- tetragonal NbV4W5 (No. 123), (110) slab, t_film = 6.5 Å: GGA-PBEsol surface energy 3.22 J/m²
- Y2Sc5N7 (C2/m), (001) surface, 14.3 Å film: LDA (remark: doubtful: it includes the strain energy of another functional's geometry) surface energy 2.03 J/m²
- tetragonal LaPd2GeSb (No. 129), (110) slab, t_film = 8.9 Å: HSE12 (remark: doubtful: it includes the strain energy of another functional's geometry) surface energy 1.12 J/m²
- tetragonal Mn4FePtNi4 (No. 83), (110) slab, t_film = 18.8 Å: PET-OMat-S (machine-learned potential) surface energy 1.90 J/m²